Within r²SCAN, a neutral La-on-Sc antisite in LaSc2Zn in P4/mmm (32-atom cell) is found to have a near-Fermi-level density of states (DOS, window half-width ≈ 0.4 eV) of 1.096 states/eV per atom.